formula  system  theory  remark  result
the gas-phase reaction H2O + cyclo[OSiH2OSiH2] → HOSiH2OSiH2OH  second reactant: a molecular model of a siloxane ring of two Si; surface modeled: silica  ωB97M-V//ωB97X-D3(BJ)  not checked against measurements  reaction enthalpy at 298 K -123.1 kJ/mol; Gibbs energy of reaction at 100 °C and 1 bar -82.8 kJ/mol; Gibbs energy of reaction at 200 °C and 1 bar -71.2 kJ/mol; Gibbs energy of reaction at 300 °C and 1 bar -59.7 kJ/mol; Gibbs energy of reaction at 400 °C and 1 bar -48.3 kJ/mol
the gas-phase protolysis Ir(acac)(CO)2 + HCl → IrCl(CO)2 + Hacac  Hacac: acetylacetone (enol), acac: acetylacetonate  PBE0-D3(BJ)//ωB97X-D3(BJ)  the same calculation in ωB97M-V missed its lab check on transition metals' reaction enthalpies  reaction enthalpy at 298 K 75.9 kJ/mol